Within DFT (r2SCAN), La2MnFeO6 in R-3, rhombohedral is found to have a net magnetization of 0.70 μB per atom.
Within WC, CaMnC2O6 in R-3, rhombohedral is found to have a net magnetization of 0.50 μB per atom.
CaEu3Sn8 in P-3m1, trigonal was studied in DFT-PBEsol, where its net magnetization equals 1.75 μB per atom.
NiAl2S4 in C2/m, monoclinic was studied in HSE12, where its net magnetization equals 0.00 μB per atom.
Within HSE12s, Fe3PbSn2 in P6/mmm (remark: not the ground state) is found to have a net magnetization of 1.48 μB per atom.
Within DFT (r2SCAN), L12 Pt3Ni in Pm-3m (+4.5% shear strain between [110] and [001]) (remark: doubtful) is found to have a net magnetization of 0.42 μB per atom.
MoO2 in Fm-3m, cubic was studied in hybrid DFT (HSE06), where its net magnetization equals 0.67 μB per atom.
Within r²SCAN+SOC, WFe4 in I4/mmm, tetragonal is found to have a net magnetization of 1.81 μB per atom.
VMoF6 in R-3, rhombohedral (+2.25% uniaxial strain along [11-20]) was studied in hybrid DFT (HSE06), where its net magnetization equals 0.62 μB per atom.
Within PBEsol+SOC, LaMn2Si2 in I4/mmm, tetragonal is found to have a net magnetization of 0.67 μB per atom. As measured, it has a saturation moment per atom of 0.616 μB (ThCr2Si2 type, powder, 4.2 K, at 20 kOe, Faraday method).
Within hybrid DFT (HSE06), Ca2RuZnO6 in I4/m, tetragonal (on the lattice of Sr2RuZnO6) is found to have a net magnetization of 0.20 μB per atom.
Within DFT-PBEsol, Mn7Al2 in P-3m1, trigonal (remark: doubtful) is found to have a net magnetization of 0.26 μB per atom.